{"formula": "low-density a-InGaZnO4 model with ρ = 5.53 g·cm⁻³", "case": "O atom (bonded to 2 In, 1 Ga and 1 Zn; 2.79 Å from the defect) at interstitial H (charge -1; as H on metal; nearest metals Zn at 1.6 Å, Zn at 2.0 Å, Zn at 2.6 Å, Ga at 3.1 Å and Ga at 3.2 Å)", "xc": "HSE06 on r2SCAN geometries", "remark": "such values missed their lab check; a learned potential made the glass; usually not the lowest form at this charge", "quadrupole coupling C_Q of ¹⁷O [MHz]": 1.83}
{"formula": "amorphous oxide with a metal composition of In:Ga:Zn = 2:1:2", "case": "O atom (bonded to 3 In and 1 Zn; to 2 In and 1 Zn without the defect; 3.89 Å from the defect) at an O vacancy holding one H (charge +1; as H on metal; the missing O was bonded to 1 In and 2 Ga; nearest metals Ga at 2.1 Å, Ga at 2.4 Å, In at 2.7 Å, Zn at 3.2 Å and Zn at 3.2 Å)", "xc": "r2SCAN", "remark": "such values missed their lab check; a learned potential made the glass", "quadrupole coupling C_Q of ¹⁷O [MHz]": -1.88, "field-gradient asymmetry η": 0.77}